Simulation summary

W<sub>5</sub>AlN<sub>6</sub> in No. 156 was studied in GAM, where its DOS within ~0.4 eV of E<sub>F</sub> equals 0.575 states/eV per atom.
TaTi<sub>2</sub>SiC<sub>4</sub> in No. 156 was studied in r²SCAN+D3(BJ), where its formation energy from the elements equals -0.23 eV per atom.
Within PBEsol, a Hg substitutional on Zn (next to 8 Zn) in YScZn<sub>6</sub> in No. 123 (substituted fraction x = 1/24) is found to have a DOS within ~0.4 eV of E<sub>F</sub> of 0.301 states/eV per atom.
Within r2SCAN, the (110) surface of FrTlCl3 in Fm-3m (7.8 Å film) is found to have an E<sub>vac</sub> − E<sub>VBM</sub> of 6.75 eV.
A neutral missing O atom (site 6 of 6) in ScZn<sub>3</sub>AlO<sub>6</sub> in No. 160 (33-atom host supercell) was studied in HSE06, where its calculated widest gap in the density of states around E<sub>F</sub> equals 2.099 eV and its calculated HOMO-LUMO energy gap ΔE<sub>HL</sub> equals 2.099 eV.
WCr in No. 129 was studied in PBEsol, where its V/N equals 13.6 Å³ per atom.
Within PBEsol+DMFT, TiFe<sub>6</sub>Sn<sub>6</sub> in No. 191 (remark: not the ground state) is found to have a largest screened d-shell local moment in the paramagnetic phase of 1.652 Bohr magnetons and a largest unscreened (instantaneous) d-shell local moment of 2.239 Bohr magnetons.
Within PBEsol, neutral V_Nb (site 2 of 2) in C2InNb4Si in P-6m2 (calculated in a cell of 32 atoms) is found to have a DOS within ~0.4 eV of E<sub>F</sub> of 0.470 states/eV per atom.
Within PBEsol, a neutral missing Ga atom (next to 3 N and 1 P) in Ga<sub>2</sub>Al<sub>3</sub>N<sub>2</sub>P<sub>3</sub> in No. 1 (30-atom host supercell) (remark: doubtful) is found to have a total magnetization of the cell of 0.405 Bohr magnetons and a largest local magnetic moment (spin contribution) of 0.058 Bohr magnetons.
A neutral missing O atom (site 8 of 8) in Mg<sub>2</sub>CdZn<sub>5</sub>O<sub>8</sub> in No. 160 (48-atom supercell, elemental reference states) was studied in r²SCAN+rVV10, where its defect formation enthalpy ΔH<sub>f</sub> equals 2.12 eV.
Within HSE06, KNdW2O8 in C2/m (remark: doubtful) is found to have a calculated widest gap in the density of states around E<sub>F</sub> of 5.145 eV and a calculated HOMO-LUMO energy gap ΔE<sub>HL</sub> of 5.145 eV.
Within PBEsol, TiNb<sub>2</sub>V in No. 216 is found to have a bulk modulus K of 164 GPa.
Co substituting for Rh in Zr3Rh2PdAl3 in P31m (1 in 6) was studied in PBEsol+DMFT, where its largest screened d-shell local moment in the paramagnetic phase equals 0.184 Bohr magnetons and its largest unscreened (instantaneous) d-shell local moment equals 1.461 Bohr magnetons.
Within SevenNet-0 (machine-learned potential), a (001)-oriented surface of SrHN in No. 63 (t<sub>film</sub> = 10.8 Å) is found to have a γ<sub>surf</sub> of 0.22 J/m^2.
A (110)-oriented surface of CuSnSbSe<sub>3</sub> in No. 11 (t<sub>film</sub> = 10.7 Å) was studied in HISS (remark: doubtful: it includes the strain energy of another functional's geometry), where its γ<sub>surf</sub> equals 0.07 J/m^2.
Within r²SCAN+D3(BJ), a neutral missing Sc atom in strontium scandate in No. 63 (42-atom host supercell) is found to have a total magnetization of the cell of 3 Bohr magnetons and a largest local magnetic moment (spin contribution) of 0.805 Bohr magnetons.